Calculated properties

[r2SCAN+rVV10] Li6CdBi5 (P2/m): elongation of the equilibrium shape = 1.1, flatness of the equilibrium shape = 1.039, share of the equilibrium shape on its main form of face = 30 %, mean surface energy of the equilibrium shape = 0.47 J/m², formation energy of a 5 nm particle = -0.300 eV per atom, sphericity of the equilibrium shape = 0.92
[r²SCAN] triclinic Bi7 O28 Si8 Ta1 (P1): magnetic moment = 0.00 μB per atom